DFT results

Task: estimate the r2SCAN result for a Zn atom (bonded to 4 O; 3.88 Å from the defect) at interstitial H (charge +1; as a hydroxyl; nearest metals Ga at 2.4 Å, Ga at 2.5 Å, Zn at 2.7 Å, Ga at 3.0 Å and Ga at 3.1 Å) in amorphous InGaZnO₄ (remark: not checked against measurements; a learned potential made the glass; without the cell's charged background, about 0.2 eV higher per unit of positive charge; with the core hole its sign may differ).
Answer: ΔE_B(Zn 1s, initial state) with respect to the pristine-film Zn average 0.06 eV and ΔE_B(Zn 1s, initial state) with respect to the same site in the defect-free cell 0.00 eV

Task: estimate the optB88-vdW//rev-vdW-DF2 result for the H adatom on Si-terminated C54-TiSi₂(111) with 8.8 preadsorbed Si atoms per nm² (1.36 nm² cell) (remark: the same calculation in rev-vdW-DF2 missed its lab check on clean surfaces).
Answer: energy of formation from H₂(g) -0.20 eV and ΔE_ads relative to the clean surface (positive = weaker adsorption) 0.05 eV

Task: estimate the transition-state theory on rev-vdW-DF2//r²SCAN+rVV10 result for the reaction RuO4 → RuO3* + O* at a full inhibitor layer of 3-hexyne (bound by hexyne → C6H9* + ½ H2; 3.2 per nm²) on bare Ru(0001) (1.57 nm² cell, gas at 10 Pa) (remark: not checked against measurements; from a constrained structure, not a true saddle; its electronic state is in doubt; the top may be a constrained point on the way into the layer; with estimated vibrations).
Answer: log10 of the back-reaction rate constant in s⁻¹ at 250 °C -11.6 and lg of the reactive collision probability at the surface at 250 °C -0.1

Task: estimate the ωB97M-V//r²SCAN+rVV10 with a CCSD(T) cluster correction result for the reaction O-H* + GeCl4 → O-GeCl3* + HCl on a-SiO₂ with a surface OH coverage of 4.1 per nm² (1.45 nm² cell) (remark: r2SCAN+rVV10 missed its lab check on barriers; a higher saddle may lie on the way; one patch of a glass that a learned potential made; the slab has a lower form).
Answer: E_TS − E(separated reactants) 0.61 eV

Task: estimate the ωB97M-V/C-PCM//B3LYP-D4 result for the aqueous cleavage of the Si-Si bond of SiH2-Si on an edge of a ten-atom cage cut from silicon and capped with H, as on a (100) face (a cluster model of silicon) by HF2⁻ (3 further explicit waters, etchant at 1 mol/L, associative path) (remark: this method missed its lab check).
Answer: Gibbs free energy of the reactant complex relative to the separated reactants at 25 °C 35.0 kJ mol⁻¹, free energy of TS1 with respect to the isolated reactants at 25 °C (Si–F formation with 2 H transfers) 74.1 kJ mol⁻¹, Gibbs free energy at 25 °C of adduct intermediate Int1 referenced to the infinitely separated reactants 56.1 kJ mol⁻¹, G(INT2) − G(separated reactants) at 25 °C (bond broken, new group on the center) 79.4 kJ mol⁻¹, relative Gibbs energy of the third transition state (hydrogen transfer, 25 °C, separated reactants = 0) 83.1 kJ mol⁻¹ and free energy of the product complex with respect to the isolated reactants at 25 °C -44.1 kJ mol⁻¹

Task: estimate the r2SCAN result for an O atom (bonded to 3 In and 2 Zn; to 2 In and 2 Zn without the defect; 2.80 Å from the defect) at an O vacancy holding one H (charge +1; as H on metal; the missing O was bonded to 3 In and 1 Zn; nearest metals Zn at 1.6 Å, In at 2.1 Å, In at 2.6 Å, Zn at 3.0 Å and In at 3.0 Å) in a-In–Ga–Zn–O with cation ratio In:Ga:Zn = 5:1:3 (remark: such values missed their lab check; a learned potential made the glass).
Answer: C_Q(¹⁷O) -1.69 MHz and asymmetry parameter of the nuclear quadrupole interaction 0.45

Q: What does DD-r²SCAN give for interstitial F in monoclinic ZrO2 in P21/c (net spin 1 μB at charge 0 and 0 μB at charge -1, in a metastable form at charge 0) (remark: the host also self-traps holes; such barriers missed their lab check, and real ones can be far lower)?
A: The Marcus barrier height for hole trapping at the defect with charge -1 is 0.00 eV.

Task: estimate the LDA on r²SCAN+rVV10 geometries result for the 8-cation-layer α-Al₂O₃(01-12) slab (corundum, R-3c) in vacuum (indexed on a 4.8 × 4.8 × 13.0 Å cell, with 1 HF taken up on each face per 24 Å² cell) (remark: not checked against measurements).
Answer: surface energy σ (mean of both faces, relative to the crystal and free HF at 0 K) 0.5 J/m^2, formation energy from bulk corundum (α, R-3c) and free HF molecules at 0 K 87.6 meV per cation and E_ads per HF on the clean slab (negative if exothermic) -2.385 eV

Q: What does RPBE give for Cu ad-cluster of 5 atoms on Ti(0001) (unreacted with the surface) (remark: the same calculation in r2SCAN+rVV10 missed its lab check; a larger cell may hold a lower, longer shape; the slab's magnetism may be an artefact)?
A: The energy of the heaped or upright form less the flat-lying form is 1.13 eV.

Task: estimate the r2SCAN result for In-doped m-Hf₀.₅Zr₀.₅O₂ (P21/c), 12.5 cat% In, with 3.12% compensating O vacancies (stress-free, one quasi-random Hf14Zr14In4O62 cell).
Answer: ε_r^S (static, mean) 18.0, smallest principal value of ε_r^S (static) 15.5, middle principal static relative permittivity at fixed strain 18.4 and largest principal static relative permittivity ε^S 20.2

Task: estimate the LDA result for wurtzite-type AlN ((0001) film at +3% biaxial strain) (remark: the same calculation in r2SCAN+rVV10 missed its lab check).
Answer: electromechanical coupling factor kt² 17.7 %

Task: estimate the HSE06 result for a Sb atom occupying a P lattice site (SbP) in zinc-blende BP in No. 216.
Answer: minimum Sb–B interatomic distance in charge state 0 2.13 Å and displacement of Sb from the lattice site in charge state 0 0.01 Å

Task: estimate the ωB97M-V//ωB97X-D3(BJ) result for the gas-phase dissociative electron attachment e⁻ + SiBr2I → SiBrI + Br⁻ (remark: not checked against measurements).
Answer: thermodynamic threshold energy at 0 K -1.17 eV

Task: estimate the r2SCAN result for migration of the Sn interstitial in WSi₂ in No. 139 (remark: not checked against measurements; a lower, disordered structure isn't counted).
Answer: migration barrier within the (001) plane 2.48 eV and upper bound on the migration barrier for three-dimensional diffusion 3.75 eV

Q: What does rev-vdW-DF2 give for solid C8H5F15Si (SMILES CC[Si](C(F)(F)C(F)(F)F)(C(F)(F)C(F)(F)F)C(F)(F)C(F)(F)F) (molecular crystal, space group P212121, 4 formula units per primitive cell) (remark: this method missed its lab check on differences between like compounds; this functional's sublimation energies depend on the pseudopotentials)?
A: The static sublimation energy without vibrational contributions is 75.9 kJ mol⁻¹, the subl. enthalpy (298 K, ΔE_static − 2RT approximation) is 71.0 kJ mol⁻¹, the ΔE (crystal → unrelaxed gas-phase molecules) is 79.3 kJ mol⁻¹ and the conformational energy change from the in-crystal to the relaxed gas-phase geometry is -3.4 kJ mol⁻¹.

Task: estimate the r2SCAN result for a vacancy–W defect pair (VTi–WTi) in anatase (TiO₂) (in the lowest form on its migration path) (remark: not checked against measurements).
Answer: lowest of the three principal elastic dipole components, charge -2, Fermi level pinned to the VBM (positive = lattice dilation) -2.0 eV, median eigenvalue of P_ij for q = -2 and E_F = E_v (positive = lattice expansion) 9.1 eV and maximum principal elastic dipole, charge -2, E_F − E_VBM = 0 (positive for expansion) 13.0 eV

Q: What does RPBE//r²SCAN+rVV10 give for the etch step (*Ge)2SiF2 + F(g) → (*Ge)SiF3 + *Ge• (F• breaking the Si-Ge back bond, from the Si side; once the site has reacted with 1 F2; Ge in place of three of the site's Si neighbours) on dimer-reconstructed Si(100)-(2×1) surface with each dimer atom capped by one F (1.18 nm² cell) (remark: r2SCAN+rVV10 missed its lab check on barriers; a barrierless path may exist; its electronic state is in doubt; semilocal DFT tends to lower or remove radicals' barriers; the path was followed in a higher electronic state; the saddle covers only a later part of the step)?
A: The forward activation energy, relative to the initial state (IS) is 0.00 eV and the transition-state energy vs. reactants at infinite separation is -3.19 eV.

Q: What does LDA give for Ti-doped tetragonal ZrO₂ (P42/nmc) with 12.5% of the cation sites substituted (clamped to the polar phase's (111) plane at +2% biaxial strain, in its own lowest orientation, one quasi-random Zr28Ti4O64 cell) (remark: the same calculation in r2SCAN+rVV10 missed its lab check; the tetragonal cell is distorted, and is tetragonal only on average; functionals disagree widely)?
A: The ε_r^S (static, mean) is 43.1, the out-of-plane static permittivity at fixed strain, fourfold axis about 55° from the film normal is 38.3, the smallest principal value of ε_r^S (static) is 20.3, the middle principal static relative permittivity at fixed strain is 50.3 and the largest principal static relative permittivity ε^S is 58.8.

Q: What does LDA give for perovskite LaScO3 ((001) film at +3% biaxial strain, space group P21/m, pseudocubic axes a ≤ b, single domain at 0 K and fixed strain) (remark: not checked against measurements)?
A: The mean zero-frequency dielectric permittivity ε(0) is 37.0, the static out-of-plane permittivity is 27.6, the ε_s along a is 40.8, the static dielectric constant along b is 42.7 and the static dielectric tensor component ε_cc is 27.6.

Q: What does optB88-vdW//rev-vdW-DF2 give for the reaction AlI3* → AlI2* + I* on Al-terminated θ-CuAl2(001) precovered with 21.9 Cu per nm² (1.46 nm² cell) (remark: the same calculation in rev-vdW-DF2 missed its lab check on clean surfaces' barriers; the layer has a lower arrangement that the search missed; the surface itself rearranges; the layer rearranges into a lower form than its reference; the layer is metastable; no saddle was found on the path; a reactant or product has no intact minimum; the clean surface's value is doubtful; further bonds break past the saddle)?
A: The peak energy shift ΔE_peak vs. the clean surface (proposed path, gas-referenced energies) is -0.09 eV.

Task: estimate the harmonic transition-state theory on RPBE//rev-vdW-DF2 result for the reaction dmap* + HI* → Hdmap* + I* on Ni(111) (Hdmap: 1-dimethylamino-2-propanol, dmap: 1-dimethylamino-2-propoxide) (remark: the path may rise further; only an estimate, as no saddle converged).
Answer: log10 k_fwd (s⁻¹ per site, unit coverages) at 200 °C 6.8, log10 k_fwd (s⁻¹ per site, unit coverages) at 300 °C 7.9, log10 k_fwd (s⁻¹ per site, unit coverages) at 400 °C 8.6 and log10 of the reverse reaction rate per site in s⁻¹ at unit coverages and 300 °C -4.4

Q: What does r²SCAN+rVV10 give for monoclinic (P21/c) HfO2 with uncompensated vacancies on 1.56% of the O sites (clamped to the polar phase's (001) plane at -2% biaxial strain, in its own lowest orientation, Hf32O63 cell)?
A: The average Born effective charge of Hf is 5.11 e and the average Born effective charge of O is -2.60 e.

Q: What does rev-vdW-DF2 give for Mo(CH3C(CH2)(CH3)N)((CH3)3CN)Cl2 adsorbed on Mo(110) precovered with 6.8 N per nm² (1.75 nm² cell) (remark: the surface itself rearranges; the layer rearranges into a higher form than its reference, and a lower one may exist)?
A: The longest C–N bond in the adsorbed species is 1.54 Å and the longest Mo–Cl bond in the adsorbed species is 2.61 Å.

Task: estimate the r²SCAN+rVV10 result for O on Te's site in ZnTe in F-43m.
Answer: unpaired electron number in the q = 0 state 0.0, unpaired electron number in the q = -1 state 1, unpaired electron number in the q = -2 state 0.0 and on-site magnetic moment of O in the -1 charge state, integrated over the PAW sphere 0.04 μ_B